{"compound": "Cs4KF5", "space_group": "R-3m", "method": "HSE", "calculated lowest direct bandgap [eV]": 7.52, "volumetric mass density [g/cm3]": 4.23, "energy relative to competing phases [meV per atom]": 30}